DFT results

Compound & Case & Functional & Remark & Ionization potential [eV] \\
\hline
AlIn4GaTe3Se3 & sheet & GGA-PBEsol & doubtful & 5.56 \\
Sc2Ge2Se5 & isolated sheet, strained +2% along both in-plane axes & DFT-LDA & - & 6.05 \\
molybdenum disulphide & isolated sheet & DFT-LDA & - & 6.15 \\
indium monosulfide & isolated sheet & GGA-PBE & - & 6.34 \\
GeBi2STe3 & sheet & HSE & doubtful & 5.46 \\
PtTiS2Se2 & isolated sheet, lattice parameters set to SnPtS2Se2 values & WC & doubtful & 5.78 \\
AlGaIn2Se6 & isolated sheet, strained +1.5% along both in-plane axes & GGA-PBEsol & - & 5.54 \\
Bi2OSe2 & sheet & GGA-PBE & - & 5.30 \\
GaIn4AlS6 & isolated sheet & GGA-PBEsol & doubtful & 6.09 \\
BiSb3Te6 & isolated sheet & r²SCAN & - & 5.16 \\
SnSSe & isolated sheet, lattice parameters set to TiSSe values & HSE & doubtful & 5.73 \\
GeSb2SeTe3 & sheet, +1% uniaxial strain along a shortest lattice vector & DFT-LDA & doubtful & 5.24 \\
Mo3WO12 & isolated sheet, uniaxial strain ε_yy = +0.5%, y in-plane and ⊥ shortest lattice vector & r²SCAN & doubtful & 8.33 \\
lithium tetrabromogallate & isolated sheet & GGA-PBEsol & - & 7.02 \\
SnGeSe2 & isolated sheet, uniaxial strain ε_yy = +0.8%, y in-plane and ⊥ shortest lattice vector & GGA-PBE & doubtful: the k-points may have missed a band edge, or a crossing of bands & 4.39 \\
MoWS4 & isolated sheet, strained -0.75% along both in-plane axes & GGA-PBEsol & - & 5.82 \\
ZnSnSSe & isolated sheet, lattice parameters set to SnCdSSe values & GGA-PBEsol & doubtful & 4.91 \\
GaIn3Te4 & isolated sheet & PBE+D3(BJ) & - & 5.40 \\
Sn3TiS8 & isolated sheet & GGA-PBEsol & - & 6.40 \\
chromium(III) oxychloride & isolated sheet & r²SCAN & - & 6.47 \\
germanium monosulfide & isolated sheet & revPBE & - & 4.35 \\
GeSnSe4 & isolated sheet, strained +1.6% along both in-plane axes & GGA-PBE & - & 5.97 \\
Bi2Sb2SeTe5 & isolated sheet, ε_xx = +3%, other strain components zero, x ∥ shortest lattice vector & GGA-PBEsol & - & 5.25 \\
Pt2SnS2Te3Se & isolated sheet, -2.4% uniaxial strain along the shortest lattice vector & PBE0@PBE & doubtful & 5.89 \\